Compound, Symmetry, Case, Functional, Remark, Result
Rh₅CoNb₂, "Amm2, #38", -, r2SCAN + spin-orbit coupling, -, magnetocrystalline anisotropy energy per unit volume 0.019 MJ/m³; MCA energy 0.014 meV per magnetic atom
AlZrIr₂, "P4/mmm, #123", -, DFT-r2SCAN, -, Vzz(Ir) -4.39 ×10²¹ V/m²; Ir quadrupolar asymmetry parameter ηQ 0.00; magnitude of e²qQ/h at the Ir site 86.6 MHz; highest Ir NQR frequency 43.3 MHz
antiperovskite SnSr₃O, -, O 1s core-level photoemission, DFT-HSE06, -, core-level binding energy referenced to the Fermi level 529.30 eV
FeTi₆S₂, "P6̄2m, #189", -, r2SCAN + spin-orbit coupling, -, orbital moment per Fe atom (M ∥ c) 0.023 μB; orbital contribution to the Fe magnetic moment with spins oriented along the a axis 0.020 μB
Ca2Pt3AuSn4, P-4m2, -, DFT-r2SCAN, -, Vzz(Au) 2.59 ×10²¹ V/m²; Au quadrupolar asymmetry parameter ηQ 0.00
TiCu₃LiS₄, "P4̄3m, #215", on the r2SCAN structure, G0W0 from HSE06, -, computed smallest valence-to-conduction band separation at the same k-point 3.29 eV
In₂AuBa₈, "C2/m, #12", -, DFT-r2SCAN, -, distance between the nearest barium and gold atoms 3.44 angstrom; distance between the nearest barium and indium atoms 3.56 angstrom
Zr₇Ba₂O₁₆, "R3̄, #148", "barium-site lanthanum (La_Ba), in the growth that favours it most", r2SCAN with HSE06 band edges, further charges may be stable, E_form at the VBM (q = +1) -4.83 eV